First-principles data

With r²SCAN+rVV10//rev-vdW-DF2, we obtain for dissociation of adsorbed OH into H* and O* on Mo(110) at an O precoverage of 10.7 nm⁻² (cell cross-section 1.12 nm^2) (remark: not checked against measurements; the layer rearranges into a lower form than its reference; the layer has a lower arrangement that the search missed) an energy change of the surface reaction, each species adsorbed on its own of -0.54 eV. Calculations on the fragmentation of the adsorbed Ru(TMM)(CO)2 complex into surface-bound Ru(CO)2 and TMM species on the ruthenium (10-15) surface (tmm: trimethylenemethane) with RPBE//rev-vdW-DF2 (remark: this method puts whole depositions too far uphill) yield an energy change of the surface reaction, each species adsorbed on its own of -0.44 eV. Calculations on the reaction [C7H17NO2Si]H* + Ru(EtCp)2 → [C7H17NO2Si]Ru(EtCp)* + EtCpH (Ru(EtCp)2 = bis(ethylcyclopentadienyl)ruthenium) at a full inhibitor layer of (3-aminopropyl)triethoxysilane (bound by APTES + H* → SiC7H18NO2* + C2H6O; 1.4 per nm²) on amorphous SiO2 surface bearing 4.1 OH groups per nm² (simulation cell cross-section 1.45 nm²) with HSE06-D3(BJ)//r²SCAN+rVV10 (remark: not checked against measurements; one patch of a glass that a learned potential made; the slab has a lower form) yield a reaction energy before product desorption, relative to the separated reactants of 1.57 eV. Calculations on *IrH(CO)2 → *Ir(CO)2 + *H over Ir(111) with rev-vdW-DF2 (remark: this method puts whole depositions too far uphill) yield an energy change of the surface reaction, each species adsorbed on its own of 0.05 eV.